Computed values

compound; symmetry; system; functional; ionization potential [eV]
orthorhombic MgTe2Zn; Pna21; (010) slab, 8.9 Å film; hybrid DFT (HSE06); 6.17